{"formula": "anti-post-perovskite NPV3", "xc": "r2SCAN+rVV10", "fraction of incident solar radiation absorbed by a flat surface [%]": 36, "localised surface plasmon Q factor (−ε_1/ε_2) for 1550 nm light": 0.06, "spectral reflectance at 1550 nm [%]": 74, "reflectance contrast between polarisations at 1550 nm [points]": 6}
{"formula": "Co2LiP2", "sg": "I4/mmm, tetragonal", "xc": "r2SCAN meta-GGA", "formation energy [eV atom⁻¹]": -0.6}
{"formula": "Ag2HgSiTe4", "sg": "P-42m, tetragonal", "xc": "r2SCAN with spin-orbit coupling", "signed inversion gap at the r2SCAN level (positive if normal, negative if inverted) [eV]": 0.19}
{"formula": "NaSbO2", "sg": "C2/c", "xc": "r2SCAN meta-GGA", "calculated density [g/cc]": 4.74}